Simulation summary

[binary-encounter-Bethe (BEB) theory on G0W0 levels//ωB97X-D3(BJ)] gaseous GaMe(OH2), name: aqua(methyl)gallium (remark: not checked against measurements): Maxwell-averaged electron ionisation rate coefficient ⟨σv⟩ at Te = 2 eV = 9e-16 m³/s, Maxwell-averaged electron ionisation rate coefficient ⟨σv⟩ at Te = 3 eV = 4.5e-15 m³/s, Maxwell-averaged electron ionisation rate coefficient ⟨σv⟩ at Te = 5 eV = 2e-14 m³/s, Maxwell-averaged electron ionisation rate coefficient ⟨σv⟩ at Te = 10 eV = 8.2e-14 m³/s
[r²SCAN + transition-state theory with a kT/h prefactor] Si dangling bond back-bonded to three Si atoms near the HfSiO4/Si(001) interface, 0.5 Å into the Si from interface 2, the lower (001) face of Si against HfSiO4, total charge +1, reaction: Si-H → bare Si + H in a nearby bond (remark: one path at one site in one model; the same calculation in HSE06 missed its lab check): log10 kr (s⁻¹, ZPE-corrected, T = 125 °C) = 7.4, log10 kr (s⁻¹, ZPE-corrected, T = 400 °C) = 9.9
[DD-RSH-CAM + a hydrogenic model with r²SCAN's band mass] InSb-I, interstitial Li atom (remark: an unsure finite-size correction; a lower state may be missing; spin-orbit coupling matters here, and is left out; this method missed its lab check): (1+/0) charge transition level above the VBM = 0.44 eV, (1+/0) charge transition level below the CBM = 0.00 eV
[LAK on r²SCAN geometries] α-Ga2O3 (R-3c) with Si on 1.56% of the Ga sites (6.5×10²⁰ cm⁻³), periodic array of neutral dopants, at the undoped r2SCAN lattice, no spin-orbit coupling (remark: the same calculation in HSE06 missed its lab check): calculated dopant-induced band-gap change ΔEg between host-derived band edges = -0.033 eV